Calculated properties

ωB97X-D3(BJ) run on gaseous NC4H8⁻, singlet, anion of: the neutral radical of the pyrrolidino ligand finished: algebraically smallest Hirshfeld charge of an individual CH2 moiety = -0.13 e, most positive Hirshfeld fragment charge of any CH2 unit = -0.12 e, N Hirshfeld charge = -0.50 e
ωB97X-D3(BJ) run on gaseous c-C6H12⁺, doublet, cation of: cyclohexane finished: algebraically smallest Hirshfeld charge of an individual CH2 moiety = 0.12 e, most positive Hirshfeld fragment charge of any CH2 unit = 0.21 e, minimum Hirshfeld spin population on a single CH2 group = 0.09, highest Hirshfeld spin population on one CH2 group = 0.23